Within r2SCAN meta-GGA, NaLiZnTe<sub>2</sub> (P3m1) is found to have a maximum electromechanical coupling coefficient k_t² of 2.2 %, a highest longitudinal piezoelectric charge constant of 11.8 pC/N, a piezoelectric coefficient e<sub>33</sub> along the direction of its maximum of 0.30 C/m2, a maximum e<sub>31</sub>,f of 0.24 C/m2, a maximum piezoelectric voltage constant g<sub>33</sub> of 112.8 mV m/N and a maximum energy harvesting figure of merit e<sub>31</sub>,f²/ε of 0.5 GPa.
Within r2SCAN meta-GGA, MgAgSb (F-43m) is found to have a formation energy per atom of -0.25 eV atom⁻¹.
GaAl2SI5 (P-1) was studied in r2SCAN meta-GGA, where its formation energy per atom equals -0.74 eV atom⁻¹.
Ti3GaC (Pm-3m) was studied in r²SCAN, harmonic, where its r2SCAN-calculated lowest optical vibrational frequency at Γ (minus sign for imaginary modes) equals 164 1/cm, its highest zone-centre mode frequency from r²SCAN, neglecting LO–TO splitting equals 703 1/cm, its lowest r2SCAN phonon frequency at zone-boundary points q = G/2 (negative if imaginary) equals -77 1/cm, its phonon ω<sub>min</sub> (r2SCAN, negative if imaginary, else 0) equals -77 1/cm and its max. phonon freq. (r2SCAN) equals 703 1/cm.
Within HSE06 hybrid DFT, ZnSnP<sub>2</sub> (Pmc2<sub>1</sub>) is found to have a calculated energy gap of 1.42 eV. Measurements on ZnSnP2 (I-42d) find a band gap of 1.66 eV.
Pb2TeI2 (R-3m) was studied in r²SCAN+rVV10, where its magnetic moment equals 0.00 μB per atom.
Within r²SCAN+D4, a (0001)-oriented Li<sub>4</sub>Cu<sub>2</sub>Te<sub>3</sub> surface (P-3m1) is found to have an E<sub>vac</sub> − E<sub>VBM</sub> of 4.92 eV.
Within HSE06 hybrid DFT, Rb<sub>2</sub>As<sub>3</sub> (Fmmm) is found to have a calculated min. direct gap of 0.94 eV.
pyrite-type ZnF<sub>2</sub> was studied in HSE06 hybrid DFT, where its calculated energy gap equals 6.09 eV. When ZnF2 (P42/mnm) is measured, the band gap is 7.0 eV.
Within r2SCAN meta-GGA, Zr4C2SF2 (R3m) is found to have a magnetic moment of 0.00 μB per atom.
Na<sub>2</sub>Mg<sub>2</sub>Al(PO<sub>4</sub>)<sub>3</sub> (C2) was studied in HSE06 hybrid DFT, where its calculated energy gap equals 6.78 eV.
CuAgAsP<sub>3</sub> (P2<sub>1</sub>/c) (temperature: 300) was studied in r²SCAN+rVV10, where its isotropic average of the lattice thermal conductivity tensor at 300 K without isotopic disorder (phonon Boltzmann equation, r2SCAN meta-GGA) equals 1.52 W/m-K, its τ<sub>4ph</sub>⁻¹/τ<sub>tot</sub>⁻¹ for heat-carrying modes (r2SCAN-BTE, T = 300 K) equals 12.2 % and its cutoff MFP giving half of the total lattice thermal conductivity at 300 K by the BTE with the r2SCAN meta-GGA equals 37.8 nm.